Simulation summary

* wurtzite BeO [P63mc], B on Be's site, net spin 0 μB at charge +1 and 1 μB at charge 0: r2SCAN + one-dimensional multiphonon theory with HSE06 coupling (remark: one charge is never the lowest (negative U); one vibration describes it poorly; from an extrapolated curve; other routes probably dominate; such values missed their lab check badly, and real capture can be far faster) σn (direct multiphonon, 300 K, q = +1) 1.1e-19 cm²
* diamond cubic silicon [Fd-3m], substitutional gold dopant adjacent to an interstitial vanadium atom, total magnetization (μB): 2 for q = +2, 1 for q = +1: HISS + one-dimensional multiphonon theory with HSE06 coupling (remark: may be a broken-symmetry spin state; such values missed their lab check badly, and real capture can be far faster) direct multiphonon hole capture cross-section at 300 K, charge state +1 5.6e-16 cm²